amorphous InGaZnO4 of low density (5.53 g/cm³), O atom (neighbours Zn at 1.94 Å (which has 3 O), In at 2.07 Å (6 O), In at 2.10 Å (5 O); 2.61 Å from the defect) at interstitial H (charge -1; as H on metal; nearest metals Zn at 1.8 Å, In at 1.9 Å, Zn at 2.5 Å, Ga at 2.8 Å and In at 3.1 Å) | r2SCAN ΔSCF (remark: not checked against measurements; a learned potential made the glass; usually not the lowest form at this charge; without the cell's charged background, about 0.2 eV higher per unit of positive charge) | ΔBE(O 1s) relative to the O mean in the defect-free film -0.80 eV